Simulation summary

[r²SCAN] PrCuAl3 (space group I4mm): average atomic basin volume of praseodymium from Bader analysis = 21.5 Å³, average atomic basin volume of copper from Bader analysis = 25.7 Å³, average atomic basin volume of aluminum from Bader analysis = 16.1 Å³